Within LC-ωPBE-D3(BJ)/SMD//B3LYP-D4 with no outer waters, the aqueous conversion of [Zn(C6H8N3O2)(H2O)3]⁺ (octahedral, singlet, ligand bound by 1 amine N, 1 carboxyl O and 1 ring N, protonated at ring N) to [Zn(C6H8N3O2)(H2O)]⁺ (tetrahedral, singlet, ligand bound by 1 amine N, 1 carboxyl O and 1 ring N, protonated at ring N) (balanced by liquid water; ligand, in any protonation state: L-histidinate) (remark: not checked against measurements) is found to have a standard free energy change ΔG° at 25 °C of 6.1 kJ/mol.